## Ru2NbAl (space group P4/mmm)
r²SCAN results
reflectance (450 nm): 54 %
reflectance (550 nm): 56 %
reflectance (633 nm): 55 %
reflectance (650 nm): 55 %

## Ag3Zn7Al2 (space group P2/m)
r²SCAN results
reflectance (450 nm): 79 %
reflectance (550 nm): 80 %
reflectance (633 nm): 79 %
reflectance (650 nm): 78 %

## Al2Zn3Ca (space group Cmcm)
r²SCAN results
reflectance (450 nm): 73 %
reflectance (550 nm): 70 %
reflectance (633 nm): 68 %
reflectance (650 nm): 67 %

## PtPd3Ca2As4 (space group P-4m2)
r²SCAN results
reflectance (450 nm): 31 %
reflectance (550 nm): 53 %
reflectance (633 nm): 64 %
reflectance (650 nm): 65 %

## Sn2PtMg2 (space group P-1)
r²SCAN results
reflectance (450 nm): 54 %
reflectance (550 nm): 52 %
reflectance (633 nm): 53 %
reflectance (650 nm): 53 %

## AlCoSi (space group F-43m)
r²SCAN results
reflectance (450 nm): 44 %
reflectance (550 nm): 54 %
reflectance (633 nm): 65 %
reflectance (650 nm): 66 %

## La2Ga3Ge (space group P-6m2)
r²SCAN results
reflectance (450 nm): 48 %
reflectance (550 nm): 48 %
reflectance (633 nm): 52 %
reflectance (650 nm): 52 %

## Ga5RhNi4 (space group P4/mmm)
r²SCAN results
reflectance (450 nm): 43 %
reflectance (550 nm): 43 %
reflectance (633 nm): 43 %
reflectance (650 nm): 43 %